r2SCAN with semicore states gives an O atom (bonded to 1 In and 2 Ga at 1.83 to 2.43 Å) in amorphous oxide of In and Ga in the atomic ratio 1:5 (quenched structure 6, no defects) (remark: such values missed their lab check; a learned potential made the glass) an electric quadrupole coupling constant C_Q of the O-17 nucleus of 4.49 MHz. PBEsol ΔSCF on r2SCAN+rVV10 geometries gives a surface Zr atom (bonded to 6 O, and to N of the adsorbate; 1.0 Å below the adsorbate-free surface's top heavy atom; one of 3 alike) beside intact adsorbed ZrCp(NMe2)3 on bare (-111) surface of monoclinic ZrO₂ (surface coverage 0.75 nm⁻²) (remark: its lab check passed, but had no case like this; its calibration, in a metal, may not carry over; less sure for a transition metal in a compound) a Zr 3d5/2 binding energy (referenced to the vacuum level of the adsorbate-free surface, calibrated to one measured line) of 186.38 eV. HSE06 on r2SCAN geometries predicts that an In atom (with a share of the trapped electrons; neighbours O at 2.11, 2.16, 2.31 and 2.48 Å; nearest metal Ga at 2.65 Å; 1.61 Å from the defect) at an O vacancy holding one H (charge -1; as H on metal; the missing O was bonded to 2 In and 1 Ga; nearest metals In at 1.6 Å, Ga at 1.8 Å, In at 2.2 Å, In at 3.5 Å and In at 3.5 Å) in amorphous In-Ga oxide (In:Ga = 2:1) (remark: such values missed their lab check, which had only other elements; a learned potential made the glass; it may ionize in a larger cell; metals trap two of the electrons, and in HSE06 such forms are almost never as stable as charge +1) has a ¹¹⁵In nuclear quadrupole coupling constant (C_Q) of 437 MHz and an EFG asymmetry parameter η of 0.67. PBE0-D3(BJ)/SMD//B3LYP-D4 gives the cleavage of the Si–Si bond in the Si cluster model SiH(SiH₃)₂-SiH₃ by aqueous HF₂⁻ (2 added explicit waters, c(etchant) = 1 mol/L, along the associative path) (remark: this method missed its lab check) a Gibbs energy of activation at 25 °C taken as the largest increase from the reactants or any preceding minimum of 113.7 kJ/mol and a lg(k/s⁻¹) per bond from Eyring theory at 25 °C and c(etchant) = 1 mol/L of -7.1. HSE06 on r2SCAN+rVV10 geometries gives ZnO:Cd (25 cat%), layered hexagonal structure with the layers fixed flat (lattice-matched in plane to wurtzite (0001), biaxially strained by -3%, one SQS supercell (Zn₃₆Cd₁₂O₄₈)) (remark: this method missed its lab check) a computed electronic band gap (counting any defect levels) of 1.97 eV. HSE06 gives Si on Ge's site next to a vacancy of Ge in rutile GeO2 (P42/mnm) (charge -3, spin 1/2, about C1 symmetry, nucleus: Ge with 6 O at 1.88 to 1.93 Å, 3.16 Å from the atom with the most spin) (remark: the isotropic part lacks core polarization) a principal HFCC A(⁷³Ge), smallest in magnitude of 1.87 MHz, an intermediate-magnitude principal value of the ⁷³Ge hyperfine tensor of 2.10 MHz and a principal component of A(⁷³Ge) with the largest absolute value of 2.21 MHz. HISS predicts that near-interface V_N, Si₃N₄ on the polar faces of Al₀.₂₅Ga₀.₇₅N (a-Si₃N₄, 5.5 Å from interface 1 on metal-polar Al₀.₂₅Ga₀.₇₅N(0001), site with 3 Si neighbours) (remark: one site in one model; the defect moves or rebonds away from this site; the same calculation in HSE06 missed its lab check) has a +1/-1 trap level above the Al₀.₂₅Ga₀.₇₅N valence band edge of 3.00 eV. HSE06 + transition-state theory with r2SCAN prefactors predicts that amorphous indium gallium oxide (In:Ga = 1:2 in atomic ratio) with interstitial oxygen (site average) (remark: a learned potential made the glass; not checked against measurements; it may sooner change its charge at some sites; a lower hop is often missed) has a log10(rate/s⁻¹) of the lowest-barrier onward hop of the spare oxide ion, q = -2, T = 100 °C of -1.0, a log10(rate/s⁻¹) of the lowest-barrier onward hop of the spare oxide ion, q = -2, T = 250 °C of 3.1 and a log10(rate/s⁻¹) of the lowest-barrier onward hop of the spare oxide ion, q = -2, T = 400 °C of 5.4. rev-vdW-DF2 gives a single Co adatom on clean NiAl(110) (remark: the same calculation in r2SCAN+rVV10 missed its lab check on barriers) an activation energy for adatom hopping along the easiest direction of 0.484 eV. r2SCAN on HSE06 geometries gives the Bi–vacancy pair (BiGe–VGe) in diamond-cubic germanium (Fd-3m, cubic) (at the measured lattice, charge 0, spin 1/2, about Cs symmetry, nucleus: Ge with 3 Ge at 2.44 to 2.45 Å and 1 Bi at 2.76 Å, 4.58 Å from the atom with the most spin, mean of 2 alike) (remark: probably depends on the cell's size; sensitive to the k-mesh) a spin-up minus spin-down electron count in the atom's Voronoi cell of 0.035 electrons. r2SCAN ΔSCF on r2SCAN+rVV10 geometries predicts that an O atom (bonded to H and C; donating an H bond to N) of intact adsorbed HCOOH on beta-Si₃N₄ (0001) (clean surface) (surface coverage 0.67 nm⁻²) (remark: not checked against measurements; the surface is metastable, as it has a lower form; at best metastable, as a reacted form is lower) has an O 1s binding energy shift relative to O bonded to H and C in gas-phase HCOOH of -2.77 eV, an initial-state contribution to the O 1s core-level shift relative to O bonded to H and C in gaseous HCOOH of -1.04 eV and a ΔEFS(O 1s) relative to O bonded to H and C in gas-phase HCOOH of -1.73 eV. ωB97X-D3(BJ) gives the product complex of the gas-phase ligand exchange Hf(CH3O)4 + GeH4 → HfH(CH3O)3 + GeH3OCH3 (singlet) a ΔS(298 K, 1 bar) relative to separated reactants of -144.1 J/(mol K) and a sum of Hirshfeld charges on the atoms of the first reactant of -0.04 e. DD-r2SCAN predicts that interstitial Mo (Moᵢ) in α-aluminium oxide (N↑ − N↓ equivalent to 3 μB at q = +3 and 2 μB at q = +2) (remark: the same atoms are lower as another defect; such values missed their lab check) has a vertical emission energy for radiative capture of an electron by the defect in charge state +3 of 4.64 eV, a vertical photoionisation energy for electron release from charge state +2 of 7.55 eV, a vertical optical emission energy, defect to valence band, charge +2 before capture of 2.60 eV and a vertical optical transition energy for hole ionization at q = +3 of 5.51 eV. r2SCAN on r2SCAN+rVV10 geometries gives a free-standing (111) film of 5 cation layers cut from monoclinic (P21/c) Hf0.5Zr0.5O2 (Hf and Zr in alternate planes, with 3 NH3 taken up on each face per 49 Å² cell) (remark: not checked against measurements; sensitive to the arrangement of H) an absolute electrostatic potential energy difference between the vacuum regions on either side of the slab of 0.00 eV. r2SCAN predicts that Al on Si's site next to interstitial Na in alpha-quartz SiO2 (P3221) (charge 0) (remark: such values missed their lab check) has a Si 2p XPS binding energy shift from the pristine host (initial-state approximation, one atom 4.0 Å away from the defect center) of 0.43 eV and a Si 2p XPS binding energy shift from the pristine host (initial-state approximation, one atom 4.2 Å away from the defect center) of 0.43 eV. r2SCAN+rVV10 predicts that V_O + S near the interface of amorphous SiO₂ on single-layer MoS₂ (in the amorphous SiO₂, 1.8 Å away from interface 1) (remark: one site in one model; not checked against measurements) has an Eb(S) at constant q = 0 (vs. free S atom, Eb > 0 means bound) of 5.72 eV, an Eb relative to an isolated S atom (positive if bound), EF at midgap of monolayer MoS₂ of 5.72 eV and a binding energy (positive if bound) relative to a free S atom, Fermi level at the CBM of monolayer MoS₂ of 5.72 eV. ωB97M-V/SMD//B3LYP-D4 predicts that the aqueous cleavage of the Si-Si bond of Si(SiH3)2(OH)-SiH3 (a cluster model of silicon) by OH⁻ (2 further explicit waters, etchant at 1 mol/L, associative path) (remark: this method missed its lab check) has an electronic energy of the reactant complex relative to the isolated reactants of -80.7 kJ/mol, an electronic energy change from the isolated reactants to the first TS (silicon–oxygen bond formation and hydrogen transfer) of -36.5 kJ/mol, an electronic energy of the first intermediate (adduct) relative to the separated reactants of -66.8 kJ/mol, an electronic energy of the second transition state (Si–Si bond breaking) with respect to the isolated reactants of -39.8 kJ/mol, a ΔE_elec of INT2 (bond broken, new group on the center) vs. separated reactants of -67.8 kJ/mol and an electronic energy of the third transition state (hydrogen transfer) with respect to the separated reactants of -55.6 kJ/mol. harmonic transition-state theory on rev-vdW-DF2 predicts that surface Al(CH₃)₃ splitting into Al(CH₃)₂ and CH₃, all adsorbed, on Al/Ir-terminated IrAl(110) precovered with 7.8 Cl per nm² (A = 1.02 nm²) (remark: this method missed its lab check on clean surfaces' barriers; the layer rearranges into a higher form than its reference, and a lower one may exist; it may split as it lands; only an estimate, as no saddle converged) has a log10 k_fwd (s⁻¹) at 200 °C of 9.2, a log10 k_fwd (s⁻¹) at 300 °C of 9.8 and a log10 k_fwd (s⁻¹) at 400 °C of 10.3. rev-vdW-DF2 gives the band of the bend of OH bonded to Ga (the lower in wavenumber of 2 such; one mode per cell) at the reacting site after the step O-H* + O-AlMe2* → (O)2AlMe* + CH4 (earlier: AlMe3 monomer binds at O-H and loses Me as CH4) on amorphous InGaZnO4 with 6.9 OH per nm² (1.2 nm² cell) (remark: not checked against measurements; one small patch, and a learned potential made the glass; the product may have lower forms) an absolute IR intensity A per cell (E-field perpendicular to the surface) of 6.1 km/mol. LAK on r2SCAN geometries gives a Ga atom (bonded to 4 O at 1.83 to 1.86 Å) in am-Ga₂O₃ (quenched structure 7, no defects) (remark: such values missed their lab check; a learned potential made the glass) a ⁷¹Ga C_Q of 14.8 MHz. r2SCAN gives a Zn atom (bonded to 5 O; to 4 O without the defect; 2.49 Å from the defect) at interstitial H (charge -1; as a hydroxyl; nearest metals Zn at 2.4 Å, Zn at 2.5 Å, Zn at 2.5 Å, Zn at 2.5 Å and In at 3.1 Å) in amorphous oxide of In and Zn in the atomic ratio 1:2 (remark: not checked against measurements; a learned potential made the glass; it may ionize in a larger cell; metals trap two of the electrons, and in HSE06 such forms are almost never as stable as charge +1; includes a lasting rearrangement of the glass; without the cell's charged background, about 0.2 eV higher per unit of positive charge; with the core hole its sign may differ) an initial-state Zn 1s core-level binding energy shift relative to the Zn average in the defect-free film of -0.33 eV and a Zn 1s binding energy shift in the initial-state approximation, relative to the same atom without the defect of -0.32 eV. DD-r2SCAN predicts that a Cu substitutional on Ti (CuTi) in rutile titania (N↑ − N↓ equivalent to 3 μB at q = 0 and 2 μB at q = -1) (remark: the same atoms are lower as another defect; depends on the cell's size; the host also self-traps holes; such values missed their lab check) has a vertical optical transition energy for hole ionization at q = 0 of 1.65 eV. PBEsol on r2SCAN geometries predicts that interstitial Nb in amorphous Ti₃₇Al₂₇C₃₆ (largest-void insertion with ionic relaxation, mean of the per-site values) (remark: not checked against measurements; a learned potential made the glass; an estimate, as the glass settled further at some sites) has an insertion energy relative to bulk Nb of 0.00 eV. r2SCAN+rVV10 predicts that a shorted parallel-plate capacitor made of (0001)-oriented WZ Ga₀.₆₇Sc₀.₃₃N and (111)-oriented, carbon-terminated TaC electrodes (8 cation layers, cation-ordered alloy with the minority species in zigzag chains, rocksalt-structured TaC strained into lattice match with the film, sharp-interface monodomain model, layers indexed from the interface at the tail of P) (remark: not checked against measurements) has a polar cation–anion offset (out of plane, cation plane no. 7) of 0.58 Å and a polar cation–anion offset (out of plane, cation plane no. 8) of 0.61 Å.